First-principles data

We ran r²SCAN on Pd6InTe2 [P-62m] and found that its density of states at the Fermi level is 0.38 per eV per atom.
We ran r²SCAN on Ca3RhAs2 [Pnma] and found that its density of states at the Fermi level is 0.32 per eV per atom.
When HfTiMnRh [F-43m] is calculated with r²SCAN, the density of states at the Fermi level is 0.24 per eV per atom.
When LaPt6B2 [P6/mmm] is calculated with r²SCAN, the density of states at the Fermi level is 0.30 per eV per atom.
We ran r2SCAN+rVV10 on YB [Cmcm] and found that its density of states at the Fermi level is 0.61 per eV per atom.
When FeCo5 [P-3m1] is calculated with r²SCAN, the density of states at the Fermi level is 0.77 per eV per atom.
When Ca3Y2Sb3O14 [C2/m] is calculated with r²SCAN, the density of states at the Fermi level is 0.22 per eV per atom.
When Hf4AlC3 [P63/mmc] is calculated with r²SCAN, the density of states at the Fermi level is 0.16 per eV per atom.
When Ba2Sb3 [Immm] is calculated with r2SCAN+rVV10, the density of states at the Fermi level is 0.41 per eV per atom.
When Ca2Ag4Ga3Al [P-4m2] is calculated with r²SCAN, the density of states at the Fermi level is 0.46 per eV per atom.
When NiCoTe4 [C2/m] is calculated with r2SCAN+rVV10, the density of states at the Fermi level is 0.36 per eV per atom.
We ran r²SCAN on TiZnSn [Amm2] and found that its density of states at the Fermi level is 0.47 per eV per atom.
We ran r²SCAN on V5B2Sb [I4/mcm] and found that its density of states at the Fermi level is 0.41 per eV per atom.
When TiFe6Ge6 [P6/mmm] is calculated with r²SCAN, the density of states at the Fermi level is 0.16 per eV per atom.
When SrZn2Ga3 [P6/mmm] is calculated with r²SCAN, the density of states at the Fermi level is 0.33 per eV per atom.
We ran r²SCAN on Ca2PdCu [P21/m] and found that its density of states at the Fermi level is 0.37 per eV per atom.
When Ag3SnTe4 [Pmn21] is calculated with r2SCAN+rVV10, the density of states at the Fermi level is 0.47 per eV per atom.
When LiNiH3 [Pm-3m] is calculated with r²SCAN, the density of states at the Fermi level is 0.14 per eV per atom.
When La2YCu9 [R-3m] is calculated with r²SCAN, the density of states at the Fermi level is 0.60 per eV per atom.
We ran r²SCAN on Ti2MnRh9 [P4/mmm] and found that its density of states at the Fermi level is 0.89 per eV per atom.
When Nb4GeB [P4/mcc] is calculated with r²SCAN, the density of states at the Fermi level is 0.43 per eV per atom.
We ran r²SCAN on TbCu4Au [F-43m] and found that its density of states at the Fermi level is 0.51 per eV per atom.
When Nb3Rh4Pd [Pmma] is calculated with r²SCAN, the density of states at the Fermi level is 0.65 per eV per atom.
We ran r²SCAN on MgAgIn2 [I4/mmm] and found that its density of states at the Fermi level is 0.30 per eV per atom.